Computed values

Ta2WMo2Si3 (Ibam); DFT (r2SCAN); states at the Fermi level: 0.43 per eV per atom
Y2RuAl3 (P63/mmc); DFT (r2SCAN); states at the Fermi level: 0.46 per eV per atom
MoRhIr4 (Cmmm); DFT (r2SCAN); states at the Fermi level: 0.64 per eV per atom
TiNb7 (I4/mmm); DFT (r2SCAN); states at the Fermi level: 1.59 per eV per atom
Y5Pd4Au (P4/mmm); DFT (r2SCAN); states at the Fermi level: 0.58 per eV per atom
SrAuIn3 (I4mm); DFT (r2SCAN); states at the Fermi level: 0.37 per eV per atom
Mg2Pd8As (Immm); DFT (r2SCAN); states at the Fermi level: 0.32 per eV per atom
LiCaGa4 (P-6m2); DFT (r2SCAN); states at the Fermi level: 0.37 per eV per atom